Simulation summary

SOGGA predicts that TaRhAl$_5$ (P4/mmm) (remark: without LO-TO splitting) has a highest optical phonon frequency at Γ of 371 cm^-1.